## Ti2O3 in C2/c
r²SCAN+U results
remark: the magnetic order is undecided
largest local moment: 0.64 μB
net magnetization: 0.00 T